Computed values

With r²SCAN on r²SCAN+rVV10 geometries, we obtain for the reaction Si-O + NH3 → Si-NH2 + H-O of one molecule with one Si-O bond in amorphous Zn2SiO4 (at one 1.61 Å bond picked as typical, with the attacked Si bonded to 4 O, and the leaving O to 1 Si and 2 Zn at angles of 108° and 143° to the bond) (remark: not checked against measurements; a learned potential made the glass; other bonds change too; the search is unsure in glasses with a metal) an energy of the pre-reaction complex relative to the gas-phase molecule and the bare glass of 0.44 eV. Calculations on the reaction Si-CH3 + HBr → Si-Br + CH4 of one molecule with one Si-CH3 bond in amorphous hydrogenated silicon carbide (a-SiC:H) containing 42 at.% hydrogen (Si40C44H60 model) (at one 1.86 Å bond picked as typical, with the attacked Si bonded to 4 C, and the leaving C to 3 H and 1 Si at angles of 107°, 113° and 114° to the bond) with rev-vdW-DF2 on r²SCAN+rVV10 geometries (remark: not checked against measurements; the glass is a bond-switching model) yield an energy of the pre-reaction complex relative to the gas-phase molecule and the bare glass of 0.14 eV. With PBE0-D3(BJ) on r²SCAN+rVV10 geometries, we obtain for the reaction Si-O + H2S → Si-SH + H-O of one molecule with one Si-O bond in amorphous silicon oxyfluoride (SiOF) whose F atomic fraction is 7% (represented by Si36F8O68) (at one 1.59 Å bond picked as typical, with the attacked Si bonded to 1 F and 3 O, and the leaving O to 2 Si at an angle of 153° to the bond) (remark: not checked against measurements; the glass is a bond-switching model) an energy of the pre-reaction complex relative to the gas-phase molecule and the bare glass of -0.28 eV. With PBE0-D3(BJ) on r²SCAN+rVV10 geometries, we obtain for the reaction Si-CH3 + HBr → Si-Br + CH4 of one molecule with one Si-CH3 bond in porous organosilicate glass (SiCOH) with two methyl groups to three Si (modelled as Si27C18O45H54) (at one 1.84 Å bond picked for a low product, with the attacked Si bonded to 3 O and 1 C, and the leaving C to 3 H and 1 Si at angles of 110°, 111° and 111° to the bond) (remark: not checked against measurements; the glass is a bond-switching model) an energy of the pre-reaction complex relative to the gas-phase molecule and the bare glass of -0.26 eV. Calculations on the reaction Si-O + HBr → Si-Br + H-O of one molecule with one Si-O bond in normal-density SiO2 continuous random network generated by bond switching (at one 1.61 Å bond picked as typical, with the attacked Si bonded to 4 O, and the leaving O to 2 Si at an angle of 146° to the bond) with rev-vdW-DF2 on r²SCAN+rVV10 geometries (remark: not checked against measurements; the glass is a bond-switching model) yield an energy of the pre-reaction complex relative to the gas-phase molecule and the bare glass of 1.20 eV. Calculations on the reaction Ge-Ge + HF → Ge-F + H-Ge of one molecule with one Ge-Ge bond in a-GeSe (at one 2.5 Å bond picked as typical, with the attacked Ge bonded to 2 Se and 2 Ge, and the leaving Ge to 2 Se and 2 Ge at angles of 92°, 99° and 144° to the bond) with r²SCAN+rVV10 (remark: not checked against measurements; a learned potential made the glass) yield an energy of the pre-reaction complex relative to the gas-phase molecule and the bare glass of -0.50 eV. With r²SCAN+rVV10, we obtain for the reaction Si-H + NH3 → Si-NH2 + H2 of one molecule with one Si-H bond in H12Si108 model of a-Si:H with 10% H (at one 1.5 Å bond picked for a low transition state, with the attacked Si bonded to H at 1.50, Si at 2.35, Si at 2.36 and Si at 2.38 Å, and the leaving H to 1 Si) (remark: not checked against measurements; a learned potential made the glass; other bonds change too; some cells of the glass have a lower form) an energy of the pre-reaction complex relative to the gas-phase molecule and the bare glass of -1.16 eV. Calculations on the reaction S-S + CH3OH → S-OCH3 + H-S of one molecule with one S-S bond in a-GeS2 (at one 2.06 Å bond picked for a low transition state, with the attacked S bonded to 1 S and 1 Ge, and the leaving S to 1 S and 1 Ge at an angle of 93° to the bond) with rev-vdW-DF2 on r²SCAN+rVV10 geometries (remark: not checked against measurements; a learned potential made the glass) yield an energy of the pre-reaction complex relative to the gas-phase molecule and the bare glass of -0.18 eV. With r²SCAN on r²SCAN+rVV10 geometries, we obtain for the reaction P-O + HCl → P-Cl + H-O of one molecule with one P-O bond in BPSG (Si28B6P4O75 model, Si:B:P = 14:3:2) (at one 1.56 Å bond picked for a low transition state, with the attacked P bonded to 4 O, and the leaving O to 1 P and 1 Si at an angle of 134° to the bond) (remark: not checked against measurements; the glass is a bond-switching model) an energy of the pre-reaction complex relative to the gas-phase molecule and the bare glass of 0.40 eV. Calculations on the reaction Ge-O + CH3OH → Ge-OCH3 + H-O of one molecule with one Ge-O bond in a-GeO2 (at one 1.77 Å bond picked for a low product, with the attacked Ge bonded to 4 O, and the leaving O to 2 Ge at an angle of 111° to the bond) with r²SCAN on r²SCAN+rVV10 geometries (remark: not checked against measurements; a learned potential made the glass; other bonds change too) yield an energy of the pre-reaction complex relative to the gas-phase molecule and the bare glass of -0.71 eV. With r²SCAN+rVV10, we obtain for the reaction Si-O + CH3OH → Si-OCH3 + H-O of one molecule with one Si-O bond in a-SiOC (9 at.% C, H-free, Si42C10O64 supercell) (at one 1.67 Å bond picked as typical, with the attacked Si bonded to 3 O and 1 C, and the leaving O to 2 Si at an angle of 131° to the bond) (remark: not checked against measurements; the glass is a bond-switching model; other bonds change too) an energy of the pre-reaction complex relative to the gas-phase molecule and the bare glass of -0.59 eV. Calculations on the reaction Si-O + H2 → Si-H + H-O of one molecule with one Si-O bond in a-La2Si2O7 (at one 1.63 Å bond picked for a low transition state, with the attacked Si bonded to 4 O, and the leaving O to 1 Si and 2 La at angles of 99° and 124° to the bond) with rev-vdW-DF2 on r²SCAN+rVV10 geometries (remark: not checked against measurements; a learned potential made the glass; other bonds change too; the search is unsure in glasses with a metal; includes a lasting rearrangement of the glass) yield an energy of the pre-reaction complex relative to the gas-phase molecule and the bare glass of 0.83 eV.